First-principles data

When Ni₂PtGa intermetallic (space group P4/mmm) is calculated with DFT (r2SCAN), the density is 12.70 g/cm³, the energy above competing phases is -16 meV/atom, the cohesive energy is 4.85 eV/atom and the states at Fermi level is 0.46 per eV per atom.
We ran DFT (r2SCAN) on TaW₃ intermetallic (space group Immm) and found that its calculated band gap is 0.00 eV.
We ran hybrid DFT (HSE06) on V₅O₆ (vanadium oxide) (space group C2/m) and found that its formation energy is -2.61 eV/atom.
When Dy₄O₅S (space group P-3m1) is calculated with G0W0 with the Bethe-Salpeter equation (from r2SCAN) (remark: 4f levels left out), the energy of the lowest direct exciton by G0W0 and the Bethe-Salpeter equation is 4.70 eV and the calculated binding energy of the exciton that the optical gap counts is 0.34 eV.
When Al₁₂O₁₇ (aluminum oxide) (space group P6₃/mmc) is calculated with DFT (r2SCAN), the formation energy is -3.10 eV/atom.
We ran DFT (r2SCAN) on Th₃UC₄ (thorium uranium carbide) (space group Cmmm) (remark: the magnetic order is undecided) and found that its largest atomic moment is 1.10 μB, its magnetisation is 0.00 T, its size of the spin polarisation at Fermi level is 0.00 % and its lead of parallel spins over the best other order is -3 meV per magnetic atom.
We ran DFT (r2SCAN) on Y₆MoSb₂ (yttrium molybdenum antimonide) (space group P-62m) (spin-paired calculation) and found that its volume is 28.1 Å³/atom.
When Nd₂IrAg intermetallic (space group P2₁/m) is calculated with DFT (r2SCAN), the volume is 24.8 Å³/atom.
When Mg₂In₃Te₄ (magnesium indium telluride) (space group P-3m1) is calculated with r2SCAN+rVV10, the formation energy is -0.59 eV/atom.
We ran DFT (r2SCAN) on V₂PtC (vanadium platinum carbide) (space group P6₃/mmc) and found that its volume is 11.7 Å³/atom.
When K₂Nb₂MoO₆ (potassium niobium molybdenum oxide) (space group Amm2) is calculated with hybrid DFT (HSE06), the calculated least direct gap is 1.90 eV.
We ran the study of doping limits (r2SCAN, against HSE06's band edges) on Mg₂CdO₃ (magnesium cadmium oxide) (space group P-3m1) and found that its n-type doping limit below the conduction-band bottom is 0.36 eV and its p-type doping limit above the valence-band top is 0.65 eV.
When IrPt₃Ge₄ (iridium platinum germanide) (space group P2₁/m) is calculated with DFT (r2SCAN), the bulk modulus is 172 GPa.
We ran DFT (r2SCAN) on Ca₂Cd₂P₂Se (space group R-3m) and found that its density is 4.50 g/cm³, its energy above competing phases is 3 meV/atom and its cohesive energy is 3.41 eV/atom.
We ran r2SCANh on La3Bi5O12 (space group P-1) and found that its formation energy is -2.21 eV/atom.
We ran r2SCAN+rVV10 on F₅LiOTe (space group P1) and found that its formation energy is -2.24 eV/atom.
When Ti4Au2SiC2 (space group P63/mmc) is calculated with DFT (PBEsol), the magnetic moment is 0.00 μB/atom.
We ran hybrid DFT (HSE06) on Pd3Se (space group Cmcm) and found that its volume is 16.5 Å³/atom.
When Cd₂I₂Te (space group I-4m2) is calculated with the study of doping limits (r2SCAN+rVV10, against HSE06's band edges), the p-type doping limit above the valence-band top is 0.54 eV, the n-type doping limit below the conduction-band bottom is 0.06 eV and the lower doping limit is 0.06 eV.
We ran DFT (r2SCAN) on Sr₃YBiSe₃ (strontium yttrium bismuth selenide) (space group I-43m) and found that its shear modulus is 31 GPa and its Young's modulus is 76 GPa.
When a (11-20)-oriented surface of Au₄IrPd₁₁Sb₃Sn₁₃ (space group P3m1) is calculated with DFT (LDA) (remark: perhaps lowered by a distortion), the surface energy is 1.15 J/m2.
When Hᵢ in PtCuBe₂ intermetallic (space group Fm-3m) is calculated with DFT (r2SCAN) (remark: in a cell of 16 atoms), the binding energy of one added H atom is -1.18 eV and the volume that one added H atom takes up is 3.9 Å³.
We ran DFT (r2SCAN) on a (110)-oriented surface of ThScCu₄ intermetallic (space group F-43m) and found that its surface energy is 1.42 J/m2.
When Mg12CdZn2TcTe16 (space group I-42m) is calculated with r2SCAN+rVV10, the bulk modulus is 40 GPa.
We ran r2SCAN+U on LiFeVO₄ (lithium iron vanadium oxide) (space group Imma) and found that its density is 4.07 g/cm³ and its energy above competing phases is 66 meV/atom.
We ran r2SCAN+rVV10 on As₂S₅ (space group Fdd2) and found that its volume is 27.5 Å³/atom.
When a (001)-oriented surface of Mg₅RhPd₅Pb intermetallic (space group P4/nmm) is calculated with DFT (r2SCAN), the work function is 3.94 eV.
When Bi₈Hg₂Pb₄Pt₁₅Te₂ (space group R-3m) is calculated with r2SCAN+rVV10, the density is 14.64 g/cm³, the energy above competing phases is 41 meV/atom, the cohesive energy is 4.46 eV/atom and the states at Fermi level is 0.41 per eV per atom.
When the (20-21) surface of Ni3Ga2Sn (space group P-6m2) (no spin) is calculated with DFT (r2SCAN), the surface energy is 1.53 J/m2.
We ran hybrid DFT (HSE06) on O₂Ti-II and found that its formation energy is -3.18 eV/atom. When O2Ti (rutile, P42/mnm) is measured, the formation enthalpy is -944 kJ/mol (298 K).
We ran DFT (r2SCAN) on SnO₂ (tin oxide) (space group P321) and found that its bulk modulus is 199 GPa. In experiments on SnO2 (rutile, P42/mnm), the bulk modulus is 218 GPa (K' assumed 7).
We ran DFT (r2SCAN) on a (100)-oriented surface of Mg₁₁Zn₄VSe₁₆ (magnesium zinc vanadium selenide) (space group I4/mmm) and found that its surface energy is 0.40 J/m2.